First-principles data

At the r2SCAN+rVV10//rev-vdW-DF2 level, the reaction MoO2(acac)2* → MoO2(acac)* + acac* on Mo(110) precovered with 1.1 acac per nm² (1.75 nm² cell, acac: acetylacetonate) (remark: the same calculation in rev-vdW-DF2 missed its lab check on clean surfaces' barriers; the barrier may be far too high, as the path may not begin at the reactant's lowest pose; the search may have missed a lower arrangement of the layer) shows a transition-state energy relative to the gas-phase reactant of -6.33 eV. At the RPBE//rev-vdW-DF2 level, CH3CH2I* → CH2CH2I* + H* on Cp-precovered Ru(0001) (1.9 Cp/nm²) (1.59 nm² of surface per periodic cell) (remark: any barrier to entering the layer is left out; the saddle is mainly another motion than the bond's breaking; a reactant or product has no intact minimum; further bonds break past the saddle) shows a transition-state energy relative to the gas-phase reactant of 0.13 eV. According to optB88-vdW//rev-vdW-DF2, CH3CH(CH3)OH* → CH3CH(CH3)O* + H* on Ir(111) precovered with 2.9 PF3/nm² (1.03 nm² of surface per periodic cell) (remark: the same calculation in rev-vdW-DF2 missed its lab check on clean surfaces' barriers; any barrier to entering the layer is left out) has a transition-state energy relative to the gas-phase reactant of -0.30 eV. According to RPBE//rev-vdW-DF2, CH3CH2OH(ads) → CH3CH2O(ads) + H(ads) on Me-amd-precovered (2.5 nm⁻²) Rh(111) (1.57 nm² cell, Me-amd: N,N'-dimethylacetamidinate) (remark: any barrier to entering the layer is left out) has a transition-state energy relative to the gas-phase reactant of 1.36 eV.